r2SCAN on HSE06 geometries run on diamond cubic Si (Fd-3m), interstitial C, charge -1, spin 1/2, about Cs symmetry, nucleus: Si with 1 C at 1.80 Å and 3 Si at 2.33 to 2.44 Å, 3.02 Å from the atom with the most spin (remark: the isotropic part lacks core polarization) finished: ²⁹Si Fermi contact term = -69.7 MHz, b(²⁹Si) (A∥ = a + 2b) = -1.15 MHz